First-principles data

Task: estimate the DFT-PBEsol result for Al4GaN5 (space group R3m) (+1.6% biaxial strain in the (0001) plane).
Answer: cell parameter a 3.162 Å, c 37.89 Å, D_calc 3.760 g/cm³, mean distance to the closest neighbouring atom 1.905 Å, minimum distance from Ga to its nearest neighbors 1.944 Å and longest Ga–neighbour distance in the first coordination sphere 1.959 Å